Computed values

[r2SCAN meta-GGA] ordered CuBSe₁.₅S₀.₅ [C2]: lattice thermal conductivity in its best direction at 300 K by the Boltzmann equation in r2SCAN = 7.54 W/(m K)